Simulation summary

Compound & System & Functional & Remark & Transition-state energy relative to the initial state, excluding zero-point energy [eV] \\
\hline
P diffusion away from the bulk at the Al-terminated Al$_{3}$Ta(110) surface & 1.4 P atoms/nm², from its most stable site 2.15 to 5 Å deep to that on the surface & rev-vdW-DF2 & not checked against measurements; metastable, as a structure with a displaced host atom lies over 1 eV lower; the saddle leads to a state with a displaced host atom; not the effective barrier, as the route passes a lower minimum that would trap the atom & 0.27 \\
C diffusion into the Co/Si-terminated CoSi(100) surface & 1.3 C atoms/nm², from its most stable site up to 2.15 Å deep to that 2.15 to 4.3 Å deep & RPBE on rescaled rev-vdW-DF2 geometries & not checked against measurements; not the effective barrier, as the route passes a lower minimum that would trap the atom & 1.71 \\
outward diffusive transport of Cl at the mixed Co–Si termination of CoSi$_{2}$(110) & 1.2 Cl atoms/nm², from its most stable site 2.15 to 4.3 Å deep to that up to 2.15 Å deep & r²SCAN+rVV10 on rescaled rev-vdW-DF2 geometries & not checked against measurements; metastable, as a structure with a displaced host atom lies over 1 eV lower; a lower route may have been missed; the saddle leads to a state with a displaced host atom; not the effective barrier, as the route passes a lower minimum that would trap the atom & 0.59 \\
outward N diffusion at stepped Rh(211) & the most weakly bound atom of an adsorbed layer of 5.6 N atoms/nm² (4 per cell), with the others left on the surface, from its most stable site 2.15 to 4.3 Å deep to that up to 2.15 Å deep & BEEF-vdW on rescaled rev-vdW-DF2 geometries & not checked against measurements; not the effective barrier, as the route passes a lower minimum that would trap the atom & 0.99 \\
inward migration of H at the TaSi$_{2}$(10$\bar{1}$2) surface with Si termination & the most weakly bound atom of an adsorbed layer of 9.8 H atoms/nm² (10 per cell), with the others left on the surface, from its most stable site up to 2.15 Å deep to that 2.15 to 4.3 Å deep & BEEF-vdW on rescaled rev-vdW-DF2 geometries & not checked against measurements; metastable, as a structure with another adatom moved lies lower; the saddle leads to a state with another adatom moved; not the effective barrier, as the route passes a lower minimum that would trap the atom & 0.47 \\
O diffusion away from the bulk at the Si-terminated IrSi(011) surface & axes b < a < c, the most weakly bound atom of an adsorbed layer of 5.1 O atoms/nm² (4 per cell), with the others left on the surface, from its most stable site up to 2.15 Å deep to that on the surface & BEEF-vdW on rescaled rev-vdW-DF2 geometries & not checked against measurements; the layer reconstructs the surface, and other reconstructions may be lower; a whole plane shifted sideways, so it may depend on the slab's size; metastable, as a structure with another adatom moved lies lower; the saddle leads to a state with another adatom moved; not the effective barrier, as the route passes a lower minimum that would trap the atom & 0.16 \\
inward diffusion of O at the Si-terminated Mo3Si(110) surface & the most weakly bound atom of an adsorbed layer of 10.3 O atoms/nm² (7 per cell), with the others left on the surface, from its most stable site up to 2.15 Å deep to that 2.15 to 4.3 Å deep & RPBE on rescaled rev-vdW-DF2 geometries & not checked against measurements; metastable, as a structure with another adatom moved lies over 1 eV lower; not the effective barrier, as the route passes a lower minimum that would trap the atom & 1.47 \\